Simulation summary

sinoite (Si2N2O), (010) in-plane biaxial strain of +1.5% by GGA-PBE => computed smallest direct gap 4.662 eV
8H-ZnS [P63mc], under 4 GPa pressure by HSE06@PBE => computed smallest direct gap 3.667 eV [measured: ZnS (8H, P63mc) at ambient pressure: band gap 3.83 eV]
β-Si3N4 [P63/m] by HSE06@PBE => computed smallest direct gap 5.917 eV [measured: Si3N4 (γ, spinel, Fd-3m): band gap 5.05 eV]
tetragonal Ga1 In1 O3 [I4/mcm], under 5 GPa pressure by HSE06@PBE => computed smallest direct gap 1.907 eV [measured: Ga1 In1 O3 (β-Ga2O3 type, C2/m) at ambient pressure: band gap 3.3 eV (approximate)]
monoclinic Ga1 In2 N3 [Cm], under uniaxial strain of +1.2% in the [001] direction by r2SCAN+D4 => computed smallest direct gap 0.320 eV
LuYN2 [P-6m2], at 5 GPa by HSE06+D3(BJ) => computed smallest direct gap 1.881 eV
tetragonal O6 Pb2 Ti1 Zr1 [P4/mmm], under 4.5 GPa pressure by LAK => computed smallest direct gap 2.204 eV
trigonal Ga4 S1 Se3 [P3m1] by rev-vdW-DF2 => computed smallest direct gap 0.819 eV
LiH [Fm-3m], -3.6% biaxial strain in the (111) plane by GW (G0W0 from PBE) => computed smallest direct gap 4.756 eV
orthorhombic Cl2 I2 Ta1 [Immm], sheared by +4.5% between the [010] and [100] axes by PBE0@PBE => computed smallest direct gap 2.635 eV
monoclinic NaOH, under uniaxial strain of -1.6% in the [001] direction by HSE06@PBE => computed smallest direct gap 4.636 eV
monoclinic C1 N4 Si2 [P21/m], under uniaxial strain of -1% in the [010] direction by GGA-PBEsol => computed smallest direct gap 2.460 eV